crystal & space group & method & enthalpy of formation [eV/atom] \\
\hline
CsLiLa2O4 & Cmcm & r2SCAN & -2.93 \\
K2SnAsH & P21/m & r²SCAN+rVV10 & -0.44 \\
IrMg$_{4}$Y$_{9}$ & P6$_{3}$/mmc, #194 & r2SCAN & -0.26 \\
ZnTiMg & P4/nmm, #129 & r2SCAN & -0.11 \\
C$_{21}$H$_{18}$O & P$\bar{1}$, #2 & r²SCAN+rVV10 & -0.05 \\
Y2ZnSnGe & Pmmn & r2SCAN & -0.74 \\
Pd$_{8}$Ca & I4/mmm, #139 & r2SCAN & -0.22 \\
Mg4NF5 & C2/m & r2SCAN & -3.03 \\
Ta$_{2}$Ra$_{3}$O$_{8}$ & R$\bar{3}$m, #166 & r2SCAN & -3.17 \\
ordered Ba$_{0.25}$Sr$_{0.75}$S & P4/mmm, #123 & r²SCAN+rVV10 & -2.46 \\
RuNiLa$_{3}$ & Pmmn, #59 & r2SCAN & -0.21 \\
C$_{14}$H$_{20}$N$_{2}$O$_{2}$ & P2$_{1}$/c, #14 & r²SCAN+rVV10 & -0.15 \\
Zn$_{4}$MgY & P6/mmm, #191 & r2SCAN & -0.33 \\
GaNi$_{3}$Li$_{2}$O$_{8}$ & C2/m, #12 & r²SCAN+U & -1.44 \\
PdAg$_{2}$CaF$_{6}$ & C2/m, #12 & r2SCAN & -2.10 \\
NiSrSi$_{2}$ & Cmcm, #63 & r2SCAN & -0.52 \\